Calculated properties

Q: What does PBEsol+D3 give for intermetallic LiAg (space group #141) (remark: doubtful: it includes the strain energy of another functional's geometry)?
A: The formation energy per atom is -0.1 eV/atom.

Task: estimate the PBE+D4 result for Au substituting for Zn (site 1 of 2) in 4H-ZnS (space group P63mc) (25% Au).
Answer: calculated maximum gap around the Fermi energy 0.496 eV and calculated E_gap (HOMO-LUMO) 0.000 eV
Measurements on undoped ZnS (4H, P63mc) find a band gap of 3.85 eV.

Task: estimate the PET-OMAD-S (machine-learned potential) result for Sc3InN4 (scandium indium nitride) (space group #221).
Answer: bulk modulus 198 GPa

Task: estimate the r²SCAN result for TaNb2W3C5 (tantalum niobium tungsten carbide) (space group #8).
Answer: V/N 12 Å3/atom

Q: What does r²SCAN give for the (001) facet of LiAgF4 (lithium silver fluoride) (space group #14) (8.1 Å slab)?
A: The VBM depth below vacuum is 9.2 eV.

Task: estimate the PBE result for the (11-20) facet of C3GeSi3Sn (space group #156) (6.7 Å slab).
Answer: electron affinity 4.1 eV

Q: What does LDA give for the (111) facet of α′-Ag3In (space group #221) (7.2 Å slab)?
A: The γ_surf is 1.1 J/m².

Task: estimate the LDA result for a free-standing 2D crystal of InTe (indium(II) telluride) (space group #160) (2-layer-thick film) (remark: doubtful).
Answer: VBM depth below vacuum 5.2 eV

Q: What does vdW-DF give for the (001) facet of CoCuTe4 (cobalt copper telluride) (space group #14) (12.7 Å slab)?
A: The DOS within ~0.2 eV of E_F is 0.569 states/eV per atom.

Q: What does r²SCAN give for RbKW2O6 (rubidium potassium tungsten oxide) (space group #225)?
A: The crystallographic density D_x is 7.949 g/cm3, the nearest-neighbor distance averaged over all atoms is 2.136 Å, the lattice parameter a is 7.892 Å, the mean separation ⟨d⟩ between potassium and its 12 closest neighbors is 2.790 Å and the mean separation ⟨d⟩ between rubidium and its 12 closest neighbors is 2.790 Å.

Q: What does PBEsol give for intermetallic Fe5Pt3Ni4 (space group #6)?
A: The lattice parameter a is 5.148 Å, the b-axis length is 3.630 Å, the unit-cell parameter c is 8.144 Å, the crystallographic density D_x is 12.59 g/cm3, the nearest-neighbor distance averaged over all atoms is 2.534 Å and the lattice angle β of the conventional cell is 107.7 degrees.

Q: What does r²SCAN give for the (110) facet of full-Heusler Fe2SnTi (8.4 Å slab) (remark: doubtful: it includes the strain energy of another functional's geometry)?
A: The γ_surf is 1.7 J/m².

Q: What does PBEsol give for C incorporated on the B sublattice (next to 2 B) in CoNiB2 (cobalt nickel boride) (space group #38) (doped with 25% carbon)?
A: The lattice parameter a is 2.884 Å, the b-axis length is 2.997 Å, the unit-cell parameter c is 7.079 Å, the avg. dopant–NN distance (2 neighbors) is 1.648 Å and the change in cell volume per atom is -0.764 %.

Task: estimate the PBEsol result for a neutral N vacancy in wurtzite AlN (space group P63mc) (36-atom cell, Al-rich).
Answer: formation energy 3.1 eV

Q: What does PBE give for a (110) film of AgPb (about 13 Å thick, with Li for the outermost Ag)?
A: The calculated E_gap is 0.0 eV.

Task: estimate the PBEsol result for the (0001) facet of intermetallic Mn3Sn (space group #194) (6.4 Å slab).
Answer: magnetization M 1.5 Bohr magnetons per atom